PET-OMat-S (machine-learned potential) predicts that Pt2CoAl2 [I4/mmm] has a lowest zone-centre optic mode frequency (negative when imaginary) of 91.97 1/cm.

rev-vdW-DF2 predicts that Zr2SnSe6 [P-31m] has a lowest zone-centre optic mode frequency (negative when imaginary) of 37.43 1/cm.

PET-OMAD-S (machine-learned potential) predicts that Sc2InTe [R3m] has a lowest zone-centre optic mode frequency (negative when imaginary) of 80.90 1/cm.

PET-MAD-S 1.6 (machine-learned potential) predicts that Al3S4 [Cmmm] has a lowest zone-centre optic mode frequency (negative when imaginary) of 122.0 1/cm.

PBEsol predicts that Ni4GeSi3 [P4mm] has a lowest zone-centre optic mode frequency (negative when imaginary) of 55.61 1/cm.

rVV10 predicts that C3H6N8 [P-1] (at 2 GPa) (remark: doubtful: the cell isn't fully relaxed) has a lowest zone-centre optic mode frequency (negative when imaginary) of 61.36 1/cm.

MACE-MPA-0 (machine-learned potential) predicts that Sr2BaBN3 [P4/mmm] has a lowest zone-centre optic mode frequency (negative when imaginary) of 57.28 1/cm.

PET-OMat-S (machine-learned potential) gives Ni5Au [P4/mmm] a lowest zone-centre optic mode frequency (negative when imaginary) of 74.78 1/cm.

LDA predicts that GaBiSe2 [R-3m] has a lowest zone-centre optic mode frequency (negative when imaginary) of 66.63 1/cm.

SevenNet-0 (machine-learned potential) gives Li4Ta3NbO12 [Im-3m] a lowest zone-centre optic mode frequency (negative when imaginary) of -256.3 1/cm.

PET-OMat-S (machine-learned potential) gives Li2MnAlO4 [Pmn21] a lowest zone-centre optic mode frequency (negative when imaginary) of 149.0 1/cm.

PET-OMat-S (machine-learned potential) gives MgSc3Pt2 [P4/mmm] a lowest zone-centre optic mode frequency (negative when imaginary) of 62.11 1/cm.

MACE-MPA-0 (machine-learned potential) predicts that HgPb4Se5 [R-3m] has a lowest zone-centre optic mode frequency (negative when imaginary) of 14.88 1/cm.

MACE-MPA-0 (machine-learned potential) gives MnNi2Al5 [I4/mmm] a lowest zone-centre optic mode frequency (negative when imaginary) of 120.7 1/cm.

PBEsol gives tetragonal cesium superoxide [I4/mmm] (+2.4% (001) biaxial strain) a lowest zone-centre optic mode frequency (negative when imaginary) of 106.3 1/cm.

PET-OMat-S (machine-learned potential) gives MgCd2Zn2O5 [Cm] a lowest zone-centre optic mode frequency (negative when imaginary) of 57.44 1/cm.